DFT results

- fluorine interstitial at the Σ75 asymmetric grain boundary (3 -4 0)/(2 -11 10) in face-centered cubic copper, misorientation angle 52.2°, site ranked 9 of 62 by stability with a machine-learned interatomic potential (1 = most stable), 1.04 solute atoms/nm²: PBEsol + Landauer transport (remark: the same calculation in r2SCAN missed its lab check on pure metals' clean boundaries) solute-induced increase in specific grain boundary resistance 0.087 fΩ m², specific resistance 0.283 fΩ m², ⟨R⟩, average electron reflection probability 24.8 %, Landauer–Büttiker conductance per unit area 0.8787 ×10¹⁵ S/m²